Calculated properties

1. trigonal BaBiIn (space group P3m1, no. 156): r2SCAN+rVV10 bulk modulus 32 GPa
2. cubic In2NaPt (space group Fm-3m, no. 225): r2SCAN+rVV10 bulk modulus 88 GPa
3. TeSe2 (space group C2): r2SCAN+rVV10 bulk modulus 22 GPa
4. triclinic CsFe12O48Si16 (space group P1, no. 1): r2SCAN+U+rVV10 bulk modulus 58 GPa
5. B3 MgTe: r2SCAN+rVV10 bulk modulus 39 GPa
6. tetragonal HMn3Rh (space group P-4m2, no. 115): r2SCAN bulk modulus 117 GPa
7. awaruite (FeNi3): r2SCAN bulk modulus 210 GPa
8. triclinic Cu3FeO9Rh4 (space group P1, no. 1): r2SCAN+U bulk modulus 130 GPa